First-principles data

(001)-oriented o-Hf₀.₅Zr₀.₅O₂ (Pca2_1) between two shorted LaNiO₃(001) electrodes terminated by LaO planes, 8 cation planes thick, ordered alloy, cubic perovskite LaNiO3 strained to fit the film, abrupt single-domain model, polarization counted from cubic fluorite | spin-polarized r2SCAN+rVV10 on geometries relaxed without spin (remark: the same calculation in HSE06 missed its lab check; the electrode is strained by up to 6.2%; an electrode reconstructed) | Φn (P pointing away from the interface) 2.97 eV | electron injection barrier at the electrode to which the polarization points 2.66 eV | depth of the valence-band maximum below the electrode Fermi level (P away from the interface) 1.60 eV | hole SBH at the interface on the head side of the polarization vector 1.91 eV
(0001)-oriented wurtzite Al₀.₆₇Sc₀.₃₃N between shorted (111)-oriented platinum electrodes, 8 cation planes thick, ordered alloy with zigzag chains of the rarer cation, fcc Pt strained to fit the film, abrupt single-domain model, with 1/3 H added for each outermost cation at its top interface, polarized away from the top interface | PBEsol on r2SCAN+rVV10 geometries (remark: the same calculation in HSE06 missed its lab check) | Φn (P pointing away from the interface) 1.71 eV | electron injection barrier at the electrode to which the polarization points 1.85 eV | depth of the valence-band maximum below the electrode Fermi level (P away from the interface) 1.16 eV | hole SBH at the interface on the head side of the polarization vector 1.02 eV
capacitor at V = 0 (film: wurtzite Zn₀.₆₇Mg₀.₃₃O (0001), both electrodes: TiN (111) with N termination), 8 cation planes thick, ordered alloy with zigzag chains of the rarer cation, rock-salt TiN strained to fit the film, abrupt single-domain model | r2SCAN+rVV10 (remark: the same calculation in HSE06 missed its lab check; the electrode is strained by up to 6.1%; an electrode reconstructed; a band edge is near the Fermi level in r2SCAN+rVV10, so carriers may spill into the film) | Φn (P pointing away from the interface) 0.25 eV | electron injection barrier at the electrode to which the polarization points 1.09 eV | depth of the valence-band maximum below the electrode Fermi level (P away from the interface) 1.88 eV | hole SBH at the interface on the head side of the polarization vector 1.04 eV
(0001)-oriented wurtzite Al₀.₆₇Sc₀.₃₃N between shorted (111)-oriented aluminum electrodes, 8 cation planes thick, ordered alloy with zigzag chains of the rarer cation, fcc Al strained to fit the film, abrupt single-domain model, with 1/3 N added for each outermost cation at its top interface, polarized toward the top interface | RPBE on r2SCAN+rVV10 geometries (remark: the same calculation in HSE06 missed its lab check; an electrode reconstructed) | Φn (P pointing away from the interface) 0.75 eV | electron injection barrier at the electrode to which the polarization points 0.75 eV | depth of the valence-band maximum below the electrode Fermi level (P away from the interface) 2.22 eV | hole SBH at the interface on the head side of the polarization vector 2.22 eV
ferroelectric Pca2_1 Hf₀.₅Zr₀.₅O₂(111) film sandwiched between Ru(0001) electrodes under short-circuit conditions, 6 cation planes thick, ordered alloy, hcp Ru strained to fit the film, abrupt single-domain model, polarization counted from cubic fluorite, with 1/2 H added for each outermost cation at its top interface, polarized away from the top interface | PBEsol with a finer k-mesh on r2SCAN+rVV10 geometries (remark: the same calculation in HSE06 missed its lab check) | Φn (P pointing away from the interface) 1.60 eV | electron injection barrier at the electrode to which the polarization points 1.73 eV | depth of the valence-band maximum below the electrode Fermi level (P away from the interface) 2.41 eV | hole SBH at the interface on the head side of the polarization vector 2.27 eV
(0001)-oriented wurtzite AlN between shorted (110)-oriented chromium electrodes, 8 cation planes thick, bcc Cr strained to fit the film, abrupt single-domain model | PBEsol on r2SCAN+rVV10 geometries (remark: the same calculation in HSE06 missed its lab check) | Φn (P pointing away from the interface) 1.72 eV | electron injection barrier at the electrode to which the polarization points 2.47 eV | depth of the valence-band maximum below the electrode Fermi level (P away from the interface) 2.52 eV | hole SBH at the interface on the head side of the polarization vector 1.77 eV
ferroelectric Pca2_1 Hf₀.₅Zr₀.₅O₂(001) film sandwiched between Mo(110) electrodes under short-circuit conditions, 8 cation planes thick, ordered alloy, bcc Mo strained to fit the film, abrupt single-domain model, polarization counted from cubic fluorite, with La in place of all the outermost cations and 1/2 O removed for each outermost cation at its top interface, polarized toward the top interface | PBEsol with a finer k-mesh on r2SCAN+rVV10 geometries (remark: the same calculation in HSE06 missed its lab check) | Φn (P pointing away from the interface) 1.36 eV | electron injection barrier at the electrode to which the polarization points 1.30 eV | depth of the valence-band maximum below the electrode Fermi level (P away from the interface) 2.66 eV | hole SBH at the interface on the head side of the polarization vector 2.72 eV
short-circuited Ru(0001)/ZrO₂(001)/Ru(0001) capacitor with a monoclinic (P21/c) film, 8 cation planes thick, clamped to the polar phase's lattice, twofold axis a along the polar phase's long axis, hcp Ru strained to fit the film, abrupt single-domain model | r2SCAN+rVV10 (remark: the same calculation in HSE06 missed its lab check; the electrode is strained by up to 5.5%) | mean electron SBH of the two contacts 1.13 eV | hole barrier height averaged over both interfaces 3.06 eV
SrRuO₃/t-PbTiO₃ (P4mm)/SrRuO₃ (001) junction with RuO₂-terminated electrodes at zero bias (short circuit), 9 cation planes thick, ending in PbO, cubic perovskite SrRuO3 strained to fit the film, abrupt single-domain model | spin-polarized r2SCAN+rVV10 on geometries relaxed without spin (remark: the same calculation in HSE06 missed its lab check; the film is so thin that its interfaces distort its middle) | Φn (P pointing away from the interface) 0.94 eV | electron injection barrier at the electrode to which the polarization points 0.39 eV | depth of the valence-band maximum below the electrode Fermi level (P away from the interface) 0.94 eV | hole SBH at the interface on the head side of the polarization vector 1.49 eV
Pca2_1 Hf₀.₅Zr₀.₅O₂(111) ferroelectric capacitor with Ir(111) electrodes under short-circuit boundary conditions, 8 cation planes thick, ordered alloy, fcc Ir strained to fit the film, abrupt single-domain model, polarization counted from cubic fluorite | TASK on r2SCAN+rVV10 geometries (remark: the same calculation in HSE06 missed its lab check) | Φn (P pointing away from the interface) 2.58 eV | electron injection barrier at the electrode to which the polarization points 2.72 eV | depth of the valence-band maximum below the electrode Fermi level (P away from the interface) 2.73 eV | hole SBH at the interface on the head side of the polarization vector 2.59 eV
SrRuO₃/t-BaTiO₃ (P4mm)/SrRuO₃ (001) junction with SrO-terminated electrodes at zero bias (short circuit), 17 cation planes thick, ending in TiO2, at -2% biaxial strain, cubic perovskite SrRuO3 strained to fit the film, abrupt single-domain model | LDA on r2SCAN+rVV10 geometries (remark: the same calculation in HSE06 missed its lab check; sensitive to spin; a band edge is near the Fermi level in r2SCAN+rVV10, so carriers may spill into the film) | Φn (P pointing away from the interface) 1.00 eV | electron injection barrier at the electrode to which the polarization points -0.10 eV | depth of the valence-band maximum below the electrode Fermi level (P away from the interface) 0.80 eV | hole SBH at the interface on the head side of the polarization vector 1.90 eV
zero-bias (short-circuit) wurtzite AlN(0001) capacitor with two SrO-terminated SrVO₃(001) contacts, 8 cation planes thick, cubic perovskite SrVO3 strained to fit the film, single domain | RPBE on r2SCAN+rVV10 geometries (remark: the same calculation in HSE06 missed its lab check; an electrode reconstructed; an interface reacted; sensitive to spin; a band edge is near the Fermi level in r2SCAN+rVV10, so carriers may spill into the film) | Φn (P pointing away from the interface) 4.07 eV | electron injection barrier at the electrode to which the polarization points 0.02 eV | depth of the valence-band maximum below the electrode Fermi level (P away from the interface) 0.10 eV | hole SBH at the interface on the head side of the polarization vector 4.16 eV
a shorted capacitor of polar (Pca21) HfO2 (001) between Si-ended CoSi2(001) electrodes, 8 cation planes thick, fluorite-type CoSi2 strained to fit the film, abrupt single-domain model, polarization counted from cubic fluorite | PBEsol on r2SCAN+rVV10 geometries (remark: the same calculation in HSE06 missed its lab check; the electrode is strained by up to 5.6%) | Φn (P pointing away from the interface) 1.61 eV | electron injection barrier at the electrode to which the polarization points 1.52 eV | depth of the valence-band maximum below the electrode Fermi level (P away from the interface) 2.75 eV | hole SBH at the interface on the head side of the polarization vector 2.83 eV
a shorted capacitor of wurtzite AlN (0001) between Pd(111) electrodes, 8 cation planes thick, fcc Pd strained to fit the film, abrupt single-domain model | RPBE on r2SCAN+rVV10 geometries (remark: the same calculation in HSE06 missed its lab check) | Φn (P pointing away from the interface) 3.16 eV | electron injection barrier at the electrode to which the polarization points 2.80 eV | depth of the valence-band maximum below the electrode Fermi level (P away from the interface) 1.17 eV | hole SBH at the interface on the head side of the polarization vector 1.53 eV
capacitor at V = 0 (film: wurtzite ZnO (0001), both electrodes: TaN (111) with Ta termination), 8 cation planes thick, rock-salt TaN strained to fit the film, single domain | LDA on r2SCAN+rVV10 geometries (remark: the same calculation in HSE06 missed its lab check; an interface reacted; sensitive to the k-mesh; carriers spilled into the film in r2SCAN+rVV10, so barriers and fields reflect a pinned band edge, not the interface) | Φn (P pointing away from the interface) -0.47 eV | electron injection barrier at the electrode to which the polarization points -0.46 eV | depth of the valence-band maximum below the electrode Fermi level (P away from the interface) 1.23 eV | hole SBH at the interface on the head side of the polarization vector 1.22 eV
capacitor at V = 0 (film: wurtzite Al₀.₆₇Sc₀.₃₃N (0001), both electrodes: RhAl (001) with Rh termination), 8 cation planes thick, ordered alloy with zigzag chains of the rarer cation, CsCl-type RhAl strained to fit the film, abrupt single-domain model | RPBE on r2SCAN+rVV10 geometries (remark: the same calculation in HSE06 missed its lab check; the electrode is strained by up to 5.3%) | Φn (P pointing away from the interface) 1.65 eV | electron injection barrier at the electrode to which the polarization points 0.79 eV | depth of the valence-band maximum below the electrode Fermi level (P away from the interface) 1.06 eV | hole SBH at the interface on the head side of the polarization vector 1.92 eV